Computed values

According to LAK with a full core hole on r2SCAN geometries, an O atom (of a hydroxyl; neighbours Ga at 1.88 Å (which has 4 O), In at 2.23 Å (6 O); H at 0.992 Å; 0.99 Å from the defect) at interstitial H (charge +1; as a hydroxyl; nearest metals Ga at 2.5 Å, Ga at 2.5 Å, In at 2.8 Å, In at 2.8 Å and Ga at 3.2 Å) in amorphous InGaZnO4 (remark: such values missed their lab check; a learned potential made the glass; includes a lasting rearrangement of the glass) has an O K-edge NEXAFS onset shift referenced to the same atom without the defect of 2.03 eV and an O K-edge XAS spectral centroid relative to that of the same atom in the absence of the defect of 1.24 eV.